sulvanite-type copper niobium sulfide / DFT-HSE06 / computed lowest direct bandgap: 3.16 eV / density: 3.97 g/cm^3 / energy relative to competing phases: -96 meV/atom
BaMgTe2 (barium magnesium telluride) (space group #166) / G0W0 from r2SCAN (with r2SCAN's spin-orbit coupling added) / computed smallest direct gap from G0W0 with spin-orbit coupling: 2.98 eV / computed offset of the smallest direct gap above the band gap in G0W0 with SOC: 0.48 eV
SnTe (space group Pnma) / vdW-DF3-opt2 / density: 6.44 g/cm^3 / energy relative to competing phases: 26 meV/atom / density of states at the Fermi level: 0.01 per eV per atom; vs experiment: SnTe (Fm-3m): density 6.48 g/cm³
Ba3SrSn3Si (space group Amm2) / linear response in PBEsol / λe-ph: 0.24
Ti3C2N (space group P63/mmc) / DFT-PBEsol / ω_log: 47.5 meV / London magnetic penetration depth of the defect-free crystal: 59 nm / superconducting coherence length in the clean limit: 774 nm / λ⟨ω²⟩: 1187 meV²
PdSbSe (space group P213) / DFT-r2SCAN / magnetization M: 0.0 μ_B/atom
Rb2Hg3Se4 (rubidium mercury selenide) (space group #21) / r2SCAN+rVV10 / V/N: 30 Å3/atom
LaNi2 intermetallic (space group #139) / DFT-r2SCAN / magnetization M: 0.0 μ_B/atom
InGa3O6 (indium gallium oxide) (space group #8) / r2SCAN+rVV10 / density: 6.18 g/cm^3 / energy relative to competing phases: 28 meV/atom / energy of cohesion: 4.95 eV per atom
Cs2BaCeO4 (space group C2/m) / DD-r2SCANH with spin-orbit coupling / computed energy gap: 4.9 eV
KSb(BO3)2 (space group #148), gap: HSE06, wavelength: 589, thickness: 500 / DFT-r2SCAN / computed Kane energy EP of the lowest direct interband transition: 2.34 eV
Ca4GeS5 (space group #11) / r2SCAN+rVV10 / density: 2.74 g/cm^3 / energy relative to competing phases: 34 meV/atom / energy of cohesion: 4.85 eV per atom
BaBeSiO4 (space group Cm) / DFT-r2SCAN / electronic contribution to the dielectric constant: 2.82 / lowest zone-center optical phonon frequency: 59 cm-1 / highest zone-centre vibrational frequency including the LO shift: 1064 cm-1
rubidium bromate (space group #160), wavelength: 1064 / crystal optics for second-harmonic generation (r2SCAN's bands, shifted to HSE06's gap) / birefringence Δn at 1064 nm: 0.116 / minimum phase-matchable second-harmonic wavelength λSH: 238 nm
Sr2CoH6I (space group #166) / the Bethe-Salpeter equation (on r2SCAN's bands) / Eb^BSE (lowest singlet exciton): 1.424 eV / energy offset ΔE of the lowest optically bright exciton from the lowest singlet state: 1117 meV / total oscillator strength per unit volume of the lowest-energy bright exciton: 0.14 per nm³ / f_osc (first bright exciton, optimal polarization): 0.2 per nm³ / exciton singlet–triplet splitting: 433.6 meV
Rb2PtP2 (space group Cmcm) / r2SCAN+rVV10 / density: 5.05 g/cm^3 / energy relative to competing phases: -5 meV/atom / energy of cohesion: 3.61 eV per atom